Calculated properties

Ni3Ti2S2 (No. 166) / r2SCAN / elastic constant C33: 275.2 GPa / elastic constant C44: 73.48 GPa / Poisson's ratio (Hill average): 0.313 / longitudinal speed of sound in a polycrystal: 6.012 km/s / transverse speed of sound in a polycrystal: 3.137 km/s / elastic Debye temperature: 439.7 K
ordered AlP0.5As0.5 (No. 115) / PBEsol / elastic constant C33: 117.8 GPa / elastic constant C44: 55.24 GPa / Poisson's ratio (Hill average): 0.272 / Vickers hardness (empirical estimate): 6.447 GPa / longitudinal speed of sound in a polycrystal: 6.664 km/s / transverse speed of sound in a polycrystal: 3.730 km/s
Hf2VN3 (P-3m1) / PBEsol (remark: doubtful) / elastic constant C33: 460.2 GPa / elastic constant C44: 213.4 GPa / Drude plasma energy (mean over directions): 5.827 eV / Drude plasma energy (in the basal plane): 5.825 eV / Drude plasma energy (along c): 5.830 eV / resistivity times mean free path, ρλ (mean over directions): 8.362 10⁻¹⁶ Ω m²
HfTa3C4 (P4/mmm) / r2SCAN / elastic constant C33: 651.5 GPa / elastic constant C44: 192.9 GPa / Poisson's ratio (Hill average): 0.215 / longitudinal speed of sound in a polycrystal: 6.575 km/s / transverse speed of sound in a polycrystal: 3.962 km/s / elastic Debye temperature: 579.4 K
ordered Cd0.5Zn0.5S (No. 115) / PBEsol / elastic constant C33: 92.95 GPa / elastic constant C44: 33.69 GPa / Poisson's ratio (Hill average): 0.344 / longitudinal speed of sound in a polycrystal: 4.713 km/s / transverse speed of sound in a polycrystal: 2.299 km/s / elastic Debye temperature: 274.9 K
BN (No. 187) / rev-vdW-DF2 / elastic constant C33: 36.00 GPa / elastic constant C44: 6.09 GPa / Poisson's ratio (Hill average): 0.219 [measured: BN (cubic, F-43m): Poisson's ratio 0.12]
MgZnSSe (P3m1) / PBEsol / elastic constant C33: 110.2 GPa / elastic constant C44: 16.95 GPa / Poisson's ratio (Hill average): 0.342 / longitudinal speed of sound in a polycrystal: 4.865 km/s / transverse speed of sound in a polycrystal: 2.383 km/s / elastic Debye temperature: 282.6 K
ordered Sc0.5Al0.5N (No. 129), +0.8% (001) biaxial strain / PBEsol / elastic constant C33: 448.0 GPa / elastic constant C44: 196.2 GPa / energy relative to the unstrained cell: 1.518 meV/atom / mean in-plane stress, positive in tension: 3.196 GPa / Poisson's ratio (Hill average): 0.190 / longitudinal speed of sound in a polycrystal: 10.24 km/s